First-principles data

CoFe8Pd3 [P2/m, No. 10]; HSEsol; atomic volume 13.1 Å³/atom
InTi4NiSe8 [F-43m]; vdW-DF2 (remark: doubtful); atomic volume 24.0 Å³/atom
Y2Ti2Rh3 [R-3m, No. 166]; DFT-r2SCAN; atomic volume 20.1 Å³/atom
PtNi [Pmmn, No. 59], under uniaxial strain of -1% in the [001] direction; CHGNet 0.3.0 (machine-learned potential); atomic volume 13.3 Å³/atom
La2FeCoO6 [R-3], -2.25% uniaxial strain along [0001]; PET-OMat-S+D3(BJ) (machine-learned potential); atomic volume 11.4 Å³/atom
Cs2NaRhF6 [Fm-3m, No. 225]; DFT-HSE06; atomic volume 17.0 Å³/atom
PbZn4S5 [I-4m2]; DFT-PBEsol; atomic volume 21.6 Å³/atom
Sc3Mn2PtGe3 [Amm2, No. 38], without spin polarization; DFT-PBEsol; atomic volume 15.5 Å³/atom
CrPt6In [P4/mmm, No. 123]; DFT-PBEsol; atomic volume 15.1 Å³/atom
KAg2PCl6 [R3, No. 146]; HSE06+D3; atomic volume 33.6 Å³/atom
WCo2 [C2/m], at 12 GPa; DFT-HSE06; atomic volume 11.3 Å³/atom
Pb2HFBr2 [P-4m2, No. 115]; DFT-r2SCAN; atomic volume 22.2 Å³/atom
Cd3Hg2Se4Te [Imm2, No. 44]; DFT-PBEsol; atomic volume 29.5 Å³/atom
TiSi3O8 [P2/m]; revTPSS; atomic volume 8.6 Å³/atom
Pb4CdTe5 [Immm, No. 71]; DFT-r2SCAN; atomic volume 33.6 Å³/atom
Ti5Ta [P-62m, No. 189], under uniaxial strain of -2.4% in the [0001] direction; HSE12s; atomic volume 17.2 Å³/atom
SnTiSe4 [P-42c, No. 112]; revTPSS; atomic volume 29.3 Å³/atom
Ba2CaS3 [P-3m1]; vdW-DF-cx; atomic volume 29.0 Å³/atom
W2Ru [Cmcm, No. 63]; DFT-HSE06; atomic volume 15.1 Å³/atom
Hf3Mn2Pd [P4/mmm]; DFT-PBEsol; atomic volume 16.0 Å³/atom
Ti2S3 [R-3], +1.5% uniaxial strain along [11-20]; GFN1-xTB (tight binding) (remark: doubtful: it relaxed to a cell whose proportions differ from the given one's by over 8%); atomic volume 17.9 Å³/atom
Sr2Cu2O5 [Pbam, No. 55], under uniaxial strain of +2.4% in the [100] direction; HSEsol; atomic volume 12.0 Å³/atom
Mn4Co8ZnIn3 [Pm-3m]; DFT-PBEsol; atomic volume 12.3 Å³/atom
SnZnO2 [P4mm, No. 99]; rev-vdW-DF2; atomic volume 17.1 Å³/atom